Simulation summary

amorphous HfO2 with 6.7 OH per nm², reaction [C6H6N]* + HfCl4 → Cl* + [C6H6N]HfCl3 at a full inhibitor layer of aniline (bound by aniline + OH* → C6H6N* + H2O; 4.2 per nm²), 1.19 nm² cell by ωB97M-V//r2SCAN+rVV10 (remark: not checked against measurements; one patch of a glass that a learned potential made) → ΔE_rxn (separated reactants → adsorbed products) -1.05 eV, ΔE_rxn (separated reactants → separated products) 0.04 eV
ion-pair production in the gas phase (e + SiFBr2 → SiFBr⁺ + Br⁻ + e) by CCSD(T)//ωB97X-D3(BJ) (remark: not checked against measurements) → thermochemical onset at 0 K 8.61 eV
β-phase ZrF4(-111), ligand transfer F* + SiCl4 → Cl* + SiFCl3, which hands Cl to a top Zr atom (originally bonded to 6 F), cell area 1.80 nm² by HSE06-D3(BJ)//r2SCAN+rVV10 (remark: not checked against measurements) → adsorption energy of the unreacted molecule (negative = exothermic) -0.59 eV, ΔE_rxn (separated reactants → separated products) -0.24 eV, ΔE_rxn (separated reactants → adsorbed products, before desorption) -0.69 eV, desorption energy (E_des) of the gas-phase product 0.45 eV
amorphous In-Ga oxide (In:Ga = 1:2), 24 In atoms, defect-free, quenched sample 2 by r2SCAN (remark: such values missed their lab check, which had only other elements; a learned potential made the glass) → mean absolute C_Q(¹¹⁵In) (all sites) 215 MHz, mean absolute value of C_Q (e²qQ/h) for ¹¹⁵In in the 14 InO5 polyhedra 235 MHz, mean absolute value of C_Q (e²qQ/h) for ¹¹⁵In in the 10 InO6 polyhedra 187 MHz
amorphous Si3N4 with 4.3 NH2 and 4.3 NH per nm², reaction Mo(CO)6 → Mo(CO)5* + CO at a full inhibitor layer of methanesulfonic acid (bound by MeSO3H + NH2* → CH3SO3* + NH3; 3.4 per nm²), less one molecule per cell,, 1.16 nm² cell, gas at 10 Pa by transition-state theory on ωB97M-V//r2SCAN+rVV10 (remark: not checked against measurements; its edge-sharing tetrahedra may be unusually reactive; one patch of a glass that a learned potential made; the slab has a lower form; with estimated vibrations) → Arrhenius activation energy for reaction from the adsorbed state (250 °C) 1.43 eV, log10 of the surface reaction rate constant relative to the adsorbed state, k in s⁻¹, T = 250 °C -1.8, log kb (base 10, backward reaction, s⁻¹) at 250 °C 6.4, log10 of the reaction probability per impingement at T = 250 °C -12.0
amorphous In-Ga-Zn-O (In:Ga:Zn = 2:1:1), O atom (bonded to 1 In, 1 Ga and 1 Zn; 3.61 Å from the defect) at an O vacancy (charge +2; the missing O was bonded to 3 In and 1 Zn; nearest metals In at 2.2 Å, In at 2.2 Å, In at 2.4 Å, Zn at 2.9 Å and In at 3.6 Å) by r2SCAN (remark: not checked against measurements; a learned potential made the glass; includes a lasting rearrangement of the glass; without the cell's charged background, about 0.2 eV higher per unit of positive charge; with the core hole its sign may differ) → initial-state O 1s core-level binding energy shift relative to the O average in the defect-free film -0.19 eV, defect-induced initial-state shift in the O 1s binding energy of the same atom 0.19 eV
aqueous cleavage of the Si-H bond of Si(SiH3)(PH2)(OH)-H (a cluster model of silicon with phosphorus) by F⁻, 3 additional explicit H₂O, etchant at 1 mol L⁻¹, associative reaction path by LC-ωPBE-D3(BJ)/SMD//B3LYP-D4 (remark: this method missed its lab check; no saddle was found, so a constrained structure stands in for it) → Gibbs energy of the Si–H cleavage transition state (TS2) at 25 °C measured from the reactants at infinite separation 95.8 kJ mol⁻¹
interstitial H in amorphous In-Ga-Zn-O with an In:Ga:Zn atomic ratio of 5:1:6, 162-atom model no. 4 by HISS + transition-state theory with r2SCAN prefactors (remark: a learned potential made the glass; the activation energy is too high, to judge by measurements) → activation energy for defect diffusion (charge +1, 100–400 °C) 1.11 eV, log10 of the diffusion pre-exponential factor D0 in cm²/s, charge state +1, 100 to 400 °C -1.5
clean Mo(110), N atom (in C6H14N; bonded to 2 C, and to 2 Mo of the surface) of the adsorbed product of the step SiH3(NiPr2) → SiH3* + NiPr2*, coverage 0.89 × 10¹⁴ cm⁻² by r2SCAN ΔSCF on r2SCAN+rVV10 geometries (remark: not checked against measurements; the product may have lower forms) → ΔBE(N 1s) vs. N bonded to 2 C and Si in SiH3(NiPr2)(g) (adsorbate-free surface work function added) -0.86 eV, initial-state part of the N 1s shift (relative to N bonded to 2 C and Si in gaseous SiH3(NiPr2), after adding the adsorbate-free surface's work function) 1.96 eV, final-state (screening) part of the N 1s shift (relative to N bonded to 2 C and Si in gaseous SiH3(NiPr2), after adding the adsorbate-free surface's work function) -2.82 eV
the aqueous cleavage of the Si-H bond of Si(SiH3)(PH2)(OH)-H (a cluster model of silicon with phosphorus) by HF, 3 further explicit waters, etchant at 1 mol/L, associative path by PBE0-D3(BJ)/SMD//B3LYP-D4 (remark: this method missed its lab check) → Gibbs energy of activation at 25 °C taken as the largest increase from the reactants or any preceding minimum 57.5 kJ mol⁻¹, log10 of the reaction rate per bond in 1/s from the Eyring equation at 25 °C with 1 M etchant 2.7
(100)-oriented TiO2/GeO2 superlattice in the rutile structure, period of 7 + 1 cation planes, zero-stress cell, P2/m symmetry, axes of the ideal rutile cell, single domain, constant strain, T = 0 K by PBEsol (remark: the same calculation in r2SCAN+rVV10 missed its lab check; undoped rutile TiO2 comes out much too soft) → static relative permittivity εr (lowest principal value) 91.3, intermediate principal component of the diagonalized static dielectric tensor 153, largest eigenvalue of the static dielectric tensor 700
germanium (space group Fd-3m), H on an interstitial site at the 90° Lomer dislocation, Burgers vector 1/2⟨110⟩, line along ⟨110⟩, glide plane (001), core structure: 5/7 ring, one defect per 16.1 Å of line by r2SCAN (remark: this method missed its lab check in Si; the clean dislocation would itself be charged; the crystal between the cell's cores is strongly sheared) → binding energy to the dislocation, positive if they attract, Fermi level 12% of the way up the gap, charge 0 at the core and +1 in the bulk 0.71 eV
clean Co(0001), ordered monolayer of the phosphonic acid C4H11O3P (R-PO(OH)2 → RPO3* + H2, R = butyl), 3.17 × 10¹⁴ molecules/cm², 1 per cell by optB88-vdW on rev-vdW-DF2 geometries (remark: not checked against measurements; uncertain by about 0.2 μB) → spin moment change Δms of the FM slab on coating 0.2 μB per molecule
am-Ga2O3, O atom (bonded to 3 Ga; 3.81 Å from the defect) at interstitial H (charge +1; as a hydroxyl; nearest metals Ga at 2.4 Å, Ga at 2.5 Å, Ga at 2.7 Å, Ga at 3.1 Å and Ga at 3.3 Å) by r2SCAN (remark: such values missed their lab check; a learned potential made the glass; includes a lasting rearrangement of the glass) → nuclear quadrupole coupling constant C_Q of ¹⁷O 4.99 MHz, EFG asymmetry parameter η 0.64
gaseous ZrCl(OH)3, name: chlorotrihydroxozirconium by PBE0-D3(BJ)//ωB97X-D3(BJ) (remark: not checked against measurements; the ion is at best metastable) → first VDE of the corresponding monoanion 1.48 eV
the gas-phase ligand exchange Ni(CH2CHCH2)2 + AlH3 → NiH(CH2CHCH2) + AlH2(CH2CHCH2) by ωB97X-D3(BJ) → S(TS) − ΣS(isolated starting reactants) at 298 K and 1 bar for step 2 of 2 on the singlet path -158.9 J/(mol K), zero-point energy contribution to the transition-state enthalpy relative to the separated reactants (singlet pathway, step 2 of 2) 14.0 kJ mol⁻¹
amorphous In-Ga mixed oxide with a molar In-to-Ga ratio of 2:1, O atom (bonded to 2 In and 2 Ga; 2.75 Å from the defect) at interstitial H (charge +1; as a hydroxyl; nearest metals Ga at 2.4 Å, In at 2.4 Å, Ga at 2.6 Å, Ga at 2.6 Å and In at 2.8 Å) by r2SCAN (remark: not checked against measurements; a learned potential made the glass; includes a lasting rearrangement of the glass; without the cell's charged background, about 0.2 eV higher per unit of positive charge; with the core hole its sign may differ) → initial-state O 1s core-level binding energy shift relative to the O average in the defect-free film 0.08 eV, defect-induced initial-state shift in the O 1s binding energy of the same atom -0.33 eV
surface dissociation step AlClI3* + * → AlClI2* + I* on Al/Ir-terminated IrAl(110) by harmonic transition-state theory on optB88-vdW//rev-vdW-DF2 (remark: the same calculation in rev-vdW-DF2 missed its lab check on barriers; the saddle has no imaginary mode on a rigid slab; further bonds break past the saddle) → 300 °C reverse rate constant per site at unit coverages, log10(k/s⁻¹) 7.1
H loss from cyclo[CH2CH2CH2CH2CH2]* to the surface, giving cyclo[CH2CH2CH2CH2CH]* + H*, on Ir(211) by optB88-vdW//rev-vdW-DF2 (remark: not checked against measurements) → ΔE_rxn (species adsorbed separately) -0.53 eV
CF2 on the unpassivated (111) face of bixbyite-phase In2O3, intact molecule, surface coverage 0.56 nm^-2 by r2SCAN+rVV10 (remark: electrons probably enter the slab's conduction band, so it's sensitive to the cell and method; a lower structure may have been missed; a bond of the surface opens) → non-local van der Waals contribution to the adsorption energy -0.23 eV, zero-point energy change upon adsorption (ΔZPE) 0.15 eV, highest harmonic wavenumber of the adsorbate 1125 cm^-1
rutile TiO2 with 2 Al for Ti and 1 O vacancy in 16 formula units, lowest arrangement found, (100) film at -2% biaxial strain, space group Cm, the ideal rutile cell's axes by LDA (remark: the same calculation in r2SCAN+rVV10 missed its lab check; the rutile cell can't hold a distortion that may lower it; r2SCAN+rVV10 missed a lab check of how strain shifts anatase's soft mode; undoped rutile TiO2 comes out much too soft) → soft TO mode frequency for E ∥ a 92 cm^-1, soft phonon frequency for polarization along b 92 cm^-1, frequency of the c-polarised soft phonon 95 cm^-1, soft-mode fraction of the ionic dielectric constant along a 0.35, b-axis soft-mode contribution normalized to the b-axis ionic dielectric constant 0.26, soft-mode fraction of the ionic dielectric tensor component ε_ion,cc 0.22
W(110) with a terrace O coverage of 0.9 nm⁻², etch step *WO2 + *O → WO3(g) (the W is an adatom, and takes O from the terrace), cell area 1.13 nm² by RPBE//r2SCAN+rVV10 (remark: not checked against measurements) → overall reaction energy to the desorbed products 5.28 eV, energy of reaction to the adsorbed products, desorption energy not included 1.06 eV, desorption energy (E_des) of the gas-phase product 4.22 eV, reaction energy to the adsorbed product in its most stable configuration found 0.48 eV, desorption energy of the gaseous product relative to its most stable adsorbed state found 4.79 eV
gas-phase reaction ZrEt4 + H2O → ZrEt3(OH) + C2H6 by transition-state theory on ωB97M(2)//PBE0-D3(BJ) (remark: not checked against measurements; the reactants first form a complex; the barrier from the reactants' complex may be much higher) → log10(k_obs/s⁻¹) under pseudo-first-order conditions, 100 Pa co-reactant, 200 °C 3.4, log10(k_obs/s⁻¹) under pseudo-first-order conditions, 100 Pa co-reactant, 300 °C 3.1, log10(k_obs/s⁻¹) under pseudo-first-order conditions, 100 Pa co-reactant, 400 °C 2.9
gas-phase dissociation HfCl3(dmp) → HfCl2(dmp) + Cl, dmp: 3-dimethylaminopropyl by PBE0-D3(BJ)//ωB97X-D3(BJ) (remark: not checked against measurements) → bond dissociation energy at 0 K 5.30 eV